| compound | symmetry | functional | result |
|---|---|---|---|
| LaAuSe2 | Pnnm | HSE06 | volume per atom 28.9 Å^3/atom |
| Cs3AuBr2 | I4/mmm | DD-RSH-CAM | theoretical energy gap 4.59 eV |
| Nb3Mn2Pd | #123 | HISS | volume per atom 14.9 Å^3/atom |
| FrKCl2 | #166 | TPSS | volume per atom 39.9 Å^3/atom |